First-principles data

## oxidative addition IrCl(CO)2(g) + H2O(g) → IrH(OH)Cl(CO)2(g)
transition-state theory with Eckart tunneling on PBE0-D3(BJ)//ωB97X-D3(BJ) results
remark: the same calculation in ωB97M-V missed its lab check on rates; may be far slower at low pressure
log₁₀ of the second-order rate constant (cm³ molecule⁻¹ s⁻¹) in the infinite-pressure limit at 100 °C: -18.7
log₁₀ of the second-order rate constant (cm³ molecule⁻¹ s⁻¹) in the infinite-pressure limit at 200 °C: -17.8
log₁₀ of the second-order rate constant (cm³ molecule⁻¹ s⁻¹) in the infinite-pressure limit at 300 °C: -17.1
log₁₀ of the second-order rate constant (cm³ molecule⁻¹ s⁻¹) in the infinite-pressure limit at 400 °C: -16.5

## gaseous TaCl2Br⁻, quartet, anion of: bromodichlorotantalum
ωB97X-D3(BJ) results
Ta–Cl interatomic distance (central atom to ligand): 2.382 Å
distance between the tantalum and bromine atoms: 2.531 Å
Br–Ta–Cl angle: 121 degrees
bond angle ∠(Cl–Ta–Cl): 118 degrees

## splitting of chemisorbed SiBr3I into adsorbed SiBr2I and a bromine adatom on Si-terminated MoSi2(112) with the tetragonal structure
rev-vdW-DF2 results
length of the breaking Si-Br bond in the transition state: 3.36 Å
imaginary frequency of the transition state (magnitude, rigid slab): 21 cm-1
q_Bader(ads) at the TS: -1.07 e
zero-point energy correction to the forward activation energy: 0.00 eV

## HfFCl + F⁻ channel of DEA to gaseous HfF2Cl
r²SCAN-D4//ωB97X-D3(BJ) results
remark: not checked against measurements
thermodynamic energy threshold E_thr at 0 K: 3.74 eV

## low-density amorphous InGaZnO4 (5.24 g/cm³) with one O atom replaced by F, oxygen position formerly bound to gallium (1.83 Å), zinc (1.98 Å) and indium (2.05 Å)
HSE06 (relaxed in HSE06) results
remark: a learned potential made the glass; not checked against measurements; one site in one model; includes a lasting rearrangement of the glass
charge-state transition level (+/-) under the CBM: -0.15 eV

## β-Ga2O3 (space group C2/m), C on O's site next to interstitial Ga, charge +1, at a 3-fold site of O and a 4-fold site of Ga, C1 but nearly Cs symmetry, local vibrational mode: the only one
r2SCAN results
remark: its lab check passed, but had no case like this
harmonic vibrational wavenumber: 936 cm-1
harmonic wavenumber ν̃ with the defect's carbon-12 atom replaced by carbon-13: 904 cm-1

## germanium, H–N defect pair (H_i–N_Ge), at the measured lattice, charge 0, C3v symmetry, local vibrational mode: the highest of 4, mainly a stretch of N-H
HSE06 results
remark: rough, as the stretch pulls hard on its neighbours
harmonic mode frequency ω (64-site supercell, Brillouin zone sampled at one point): 2755 cm-1

## gallium nitride, O–Mg defect pair (ON–MgGa), charge 0, atom: N with 3 Ga at 1.91 to 1.92 Å and 1 Mg at 2.01 Å, 2.0 Å from the defect
r²SCAN ΔSCF results
remark: such values missed their lab check
N 1s BE shift vs. pristine crystal: -0.64 eV
initial-state contribution to the N 1s core-level shift relative to the perfect crystal: -0.77 eV
final-state contribution to the N 1s core-level shift relative to the perfect crystal: 0.13 eV

## beta-silicon nitride, interstitial Fe atom (Fe_i), overall spin moment 4 μB when the defect charge is +2, 3 μB when it is +1
HSE06 results
remark: such energies were too low in their lab check
E_em for electron capture at q = +2 (vertical, if radiative): 3.73 eV
vertical absorption energy for exciting an electron from the defect at charge +1 to the conduction band: 4.92 eV
E_em for hole capture at q = +1 (vertical, if radiative): 0.84 eV
vertical hole photoionization energy of the defect in charge state +2: 2.04 eV

## gaseous CF3CF2CHF2, name: 1,1,1,2,2,3,3-heptafluoropropane
binary-encounter-Bethe (BEB) theory on Hartree-Fock orbitals with an ωB97M-V threshold results
remark: not checked against measurements; its ionization threshold is unsure
electron energy E_max at peak ionization cross section: 126 eV

## 3L-MoS2 with AbA/CaC/AbA stacking order, stacking written from the bottom layer up, anion sites capitalized, field-effect doping with two symmetric gates, 300 K electronic temperature, no relaxation upon doping
rev-vdW-DF2 results
remark: not checked against measurements
fraction of the added charge held by layer 1 from the bottom with the stack doped to 0.3×10¹³ holes per cm²: 0.22
fraction of the added charge held by layer 2 from the bottom with the stack doped to 0.3×10¹³ holes per cm²: 0.55
fraction of the added charge held by layer 3 from the bottom with the stack doped to 0.3×10¹³ holes per cm²: 0.22
share of the conduction electrons in layer 1 from the bottom at n_2D = 0.3×10¹³ cm⁻²: 0.22
share of the conduction electrons in layer 2 from the bottom at n_2D = 0.3×10¹³ cm⁻²: 0.55
share of the conduction electrons in layer 3 from the bottom at n_2D = 0.3×10¹³ cm⁻²: 0.22

## oxygen adatom on a clean copper (111) surface, 1.14/nm² coverage
r²SCAN+rVV10 results
net atoms-in-molecules (Bader) charge on the adsorbate: -1.00 e
Φ(with adsorbate) − Φ(without adsorbate): 0.22 eV
absolute value of the Hirshfeld magnetic moment on the adsorbate: 0.00 Bohr magnetons

## bare W(110), reaction [S]* + AlCl3 → Cl* + [S]AlCl2* at a full inhibitor layer of butanethiol (bound by BuSH → C4H9* + S* + ½ H2; 2.7 per nm²), 1.48 nm² cell
r²SCAN+rVV10 results
remark: an unconfirmed saddle
reacting Al-S distance at the transition state: 2.30 Å
reacting Al-Cl distance at the transition state: 2.53 Å
reacting Cl-W distance at the transition state: 2.56 Å

## (001)-oriented SrTiO3/BaZrO3 perovskite superlattice, 2 and 2 cation planes in turn, stress-free, space group Pc, pseudocubic axes a ≤ b, single domain at 0 K and fixed strain
PBEsol results
remark: the same calculation in r2SCAN+rVV10 missed its lab check; the cell is polar, so this may be a frozen ferroelectric's response; omits the quantum motion that keeps real SrTiO3 non-polar
out-of-plane ε_r between E = ±1 MV/cm: 53.5
polarization induced by 1 MV/cm (normal to the layers, in the stiffer sense): 4.60 μC/cm²
energy density stored at 1 MV/cm (normal to the layers, in the stiffer sense): 2.27 J/cm³
polarization induced by 1 MV/cm (normal to the layers, in the softer sense): 4.70 μC/cm²
energy density stored at 1 MV/cm (normal to the layers, in the softer sense): 2.34 J/cm³

## cubic carbon (space group #227), Cl at a substitutional site (ClC), charge +2, spin 1/2, about C3v symmetry, nucleus: C with 4 C at 1.48 to 1.55 Å, 1.48 Å from the atom with the most spin, mean of 3 alike
PBEsol on HSE06 geometries results
¹³C Fermi contact term a: -13.3 MHz
¹³C anisotropic hyperfine parameter b (A∥ = a + 2b): 1.10 MHz
net spin within the atom's Voronoi cell: 0.002 electrons

## cubic LuAl3 (space group #221), Lu_Al antisite paired with an Al interstitial, energetically most favorable configuration among those sampled
PBEsol + dilute-defect thermodynamics results
remark: not checked against measurements
apparent activation energy of defect formation at 300 °C in the perfectly stoichiometric compound: 3.62 eV
effective formation energy at 300 °C with 0.2 at.% excess Al: 4.81 eV
effective formation energy at 300 °C with 0.2 at.% excess Lu: 2.06 eV

## t-ZrO2:Sc (P42/nmc) with 6.25% Sc on the cation sublattice and 1.56% charge-compensating V_O on the O sublattice, coherent with the (111) plane of the polar phase at 0% biaxial strain, in its own most stable orientation, one SQS supercell (Zr30Sc2O63)
LDA results
remark: the same calculation in r2SCAN+rVV10 missed its lab check
ΔE relative to the polar Pca2_1 film: -5.6 meV per formula unit

## trigonal Ni2H (space group #164)
optB88-vdW//rev-vdW-DF2 results
remark: only collinear orders in a small cell were searched
net magnetic moment per f.u.: 0.27 Bohr magnetons
maximum local magnetic moment: 0.13 Bohr magnetons

## bare cubic TaN(100), distorted, surface Ta atom (bonded to 5 N, and to C of the adsorbate; 0.7 Å below the adsorbate-free surface's top heavy atom) beside intact adsorbed SiMe3(NHSiMe3), coverage 0.65 per nm²
r²SCAN+rVV10 results
remark: the thin slab distorts; the surface is metastable, as it has a lower form; at best metastable, as a reacted form is lower
Ta-N bond length (min): 2.16 Å
length of the longest tantalum–nitrogen bond: 2.29 Å
bond length between surface Ta and adsorbate C: 2.75 Å

## Ni3Sn-type LaAl3 (space group P63/mmc), r2SCAN structure
LAK results
ballistic conductance per unit area across the (0001) plane: 0.466 ×10¹⁵ S/m²
ballistic conductance per unit area across the (10-10) plane: 0.228 ×10¹⁵ S/m²
ballistic conductance per unit area across the (11-20) plane: 0.229 ×10¹⁵ S/m²
ballistic conductance per unit area across the (10-11) plane: 0.396 ×10¹⁵ S/m²

## reaction SiH2N(C(CH3)(NCH(CH3)2))(CH(CH3)2)* → SiHN(C(CH3)(NCH(CH3)2))(CH(CH3)2)* + H* on Ni/Si-terminated NiSi(010) (axes b < a < c)
RPBE//rev-vdW-DF2 results
remark: not checked against measurements
reaction energy relative to isolated adsorbed species, without coadsorbate interactions: -0.03 eV

## a Si dangling bond (backed by three C) near the interface of SiO2 on 4H-SiC(11-20), 0.8 Å into the 4H-SiC from interface 2, total charge 0, reaction: Si-H → bare Si + H in a nearby bond
HISS results
remark: one path at one site in one model; the bonds that change differ from those named; an end point may not be fully relaxed; a higher saddle may be missing; more than one step, with one saddle converged; the path dips below its end; the same calculation in HSE06 missed its lab check
activation energy of the reverse reaction: 1.35 eV

## bare Ru(0001) slab, C atom (bonded to 2 H and O, and to Ru of the surface) of intact adsorbed HCHO, adsorption density 0.99 nm⁻²
r²SCAN ΔSCF on r²SCAN+rVV10 geometries results
E_B(C 1s) (E_F = 0, calibrated to one experimental line): 284.17 eV

## bixbyite indium oxide (space group #206), Mo-on-In substitution (MoIn), In site surrounded by 6 O atoms averaging 2.19 Å away, m_tot(q = +2) = 1 μB, m_tot(q = +1) = 2 μB, q = +2 not in its ground-state configuration
r2SCAN results
remark: this method missed its lab check
charge-state transition level (2+/+) referenced to the VBM: 1.58 eV
charge-state transition level (2+/+) under the CBM: 0.09 eV